[r2SCAN+rVV10] chlorine-passivated Si(100)-2×1 surface with one chlorine atom on each dimer atom, etch step Cl2(g) → Cl (held as an anion, near the surface but with no covalent bond to it) + Cl (on the site's neighbour Si and the site's own Si), with the surface's Si-Si (the named bond) parted (the first reaction of Cl2 near the Si-Si back bond of (*Ge)(*Si)SiCl2; once the site has reacted with 1 Cl2; Ge in place of one of the site's Si neighbours), 1.18 nm² surface cell (remark: not checked against measurements; includes the strain of a crowded layer): pre-reaction adsorption energy (negative = favorable) = -0.22 eV, E(product) − E(separated reactants) = 0.25 eV